First-principles data

DFT (r2SCAN) gives ordered Si₀.₅Ge₀.₁₂₅Sn₀.₃₇₅ [P3m1] ((0001)-plane biaxial strain: +1.6%, cell clamped out of plane) an average nearest-neighbour interatomic distance of 2.531 Å, a minimum first-shell distance around Ge of 2.548 Å and a first-shell Ge bond distance (max.) of 2.688 Å. OFR2 gives 1T-NbS₂ [P3̄m1] (uniaxially strained by -1.2% along [11̄00]) a near-Fermi-level density of states (DOS, window half-width ≈ 0.2 eV) of 0.597 states/eV per atom and a ⟨v_F⟩ of 4.451 10⁵ m/s.